Computed values

WMoCo2Al4 (Pmm2); GGA-PBE (remark: not the ground state); net magnetic moment μ 0.14 μ_B/atom
trigonal Se2Te2VW (P3m1), in the unit cell of NbWSe2Te2; optB86b-vdW; net magnetic moment μ 0.14 μ_B/atom
cubic MnGe (manganese monogermanide) (P213), biaxial ε_∥ = -1.5%, (001) plane; GGA-PBEsol; net magnetic moment μ 0.88 μ_B/atom [experiment: unstrained MnGe (B20, P213): saturation moment per atom 0.95 μB (in a saturating field, 5 K, approximate; field-induced technical saturation above about 13 T, helimagnet, magnetization curves)]
monoclinic Co3GeSi2SnV3 (Pm), in the unit cell of Mo3Co3SnGeSi2; r²SCAN; net magnetic moment μ 0.51 μ_B/atom
monoclinic Co5Pd2 (C2/m), biaxial ε_∥ = +3%, (100) plane; GGA-PBEsol; net magnetic moment μ 1.32 μ_B/atom
tetragonal Ge2PbV (P4/mmm); GGA-PBEsol; net magnetic moment μ 0.38 μ_B/atom
tetragonal Cu3Fe (P4/mmm), +2.4% (001) biaxial strain, out-of-plane dimension fixed; GGA-PBEsol; net magnetic moment μ 0.00 μ_B/atom
tetragonal FeMnNi4Pd2 (P-4m2); RPBE; net magnetic moment μ 1.24 μ_B/atom
tetragonal Co3Fe2Ga (P4/mmm), biaxial ε_∥ = +1.5%, (100) plane; GGA-PBEsol; net magnetic moment μ 1.60 μ_B/atom
CaCu5-type Co5La; RPBE; net magnetic moment μ 1.20 μ_B/atom [experiment: saturation moment per atom 1.22 μB]
orthorhombic GeMn5NiSn (Amm2), under uniaxial strain of -0.5% in the [001] direction; r²SCAN; net magnetic moment μ 1.91 μ_B/atom
K2Fe3TiF12 (C2/m); r²SCAN; net magnetic moment μ 0.22 μ_B/atom
monoclinic Ag3CoNi2 (Cm); LDA; net magnetic moment μ 0.41 μ_B/atom
tetragonal BaMn2As2 (barium manganese arsenide) (I4/mmm), ferromagnetic; GGA-PBE; net magnetic moment μ 0.78 μ_B/atom
tetragonal CaFe2As2 (calcium iron arsenide) (I4/mmm), in the unit cell of BaFe2As2; SCAN; net magnetic moment μ 1.22 μ_B/atom
tetragonal Bi3Eu (P4/mmm), biaxial ε_∥ = -1.5%, (001) plane; AM05+U; net magnetic moment μ 0.00 μ_B/atom
monoclinic Al3CoIr2 (C2/m); r²SCAN; net magnetic moment μ 0.10 μ_B/atom
rhombohedral Co3Cu4 (R-3m); GGA-PBEsol; net magnetic moment μ 0.66 μ_B/atom
trigonal LaTiO3 (lanthanum titanium trioxide) (P3m1), in the unit cell of LaScO3; GGA-PBE; net magnetic moment μ 0.20 μ_B/atom [experiment: unstrained LaTiO3 (phase not stated): saturation moment per atom 0.0014 μB (polycrystal, 4.2 K, weak ferromagnet, approximate value)]
Li3Ni4NbO8 (C2/m), spins ferromagnetic; TPSS; net magnetic moment μ 0.50 μ_B/atom
orthorhombic CrGeTe2 (Pnnm), biaxial ε_∥ = +1.6%, (001) plane; BLYP; net magnetic moment μ 1.00 μ_B/atom
Rb2CaV4O12 (I-4); PBE+U; net magnetic moment μ 0.00 μ_B/atom
MnAl (Pm-3m); LDA (remark: not the ground state); net magnetic moment μ 0.00 μ_B/atom
monoclinic Ba2CoO8P2 (C2/m); PBE+U; net magnetic moment μ 0.00 μ_B/atom
tetragonal Fe13Mn3 (P4/mmm); GGA-PBEsol; net magnetic moment μ 1.88 μ_B/atom
NiCoIn (P63/mmc); PW91; net magnetic moment μ 0.32 μ_B/atom
orthorhombic ordered FeS0.5Se0.5 (C222); GGA-PBE; net magnetic moment μ 0.00 μ_B/atom
trigonal Br6CoMnTl2 (P-3m1), +2.25% (0001) biaxial strain, out-of-plane dimension fixed; GGA-PBE; net magnetic moment μ 0.79 μ_B/atom
cubic MnNi6Pt (Fm-3m); GGA-PBE; net magnetic moment μ 0.94 μ_B/atom
orthorhombic B3CaCoO7 (Cmme); r²SCAN; net magnetic moment μ 0.00 μ_B/atom
trigonal Cr3NiSb4 (P-3m1); LDA; net magnetic moment μ 1.13 μ_B/atom
cubic GdB6 (gadolinium hexaboride) (Pm-3m), at p = 2.5 GPa; LDA; net magnetic moment μ 0.96 μ_B/atom